DFT results

[DFT (r2SCAN)] CdPd₅Se (P4/mmm, #123): intraband plasma frequency = 3.14 eV, rms Fermi velocity ⟨v_F²⟩^(1/2) = 4.16 ×10⁵ m/s, ρ_0λ product = 24.4 ×10⁻¹⁶ Ω m², minimum plasma frequency = 2.96 eV, highest plasma frequency ω_p in any direction = 3.46 eV, resistivity × MFP along the best axis = 23.8 ×10⁻¹⁶ Ω m²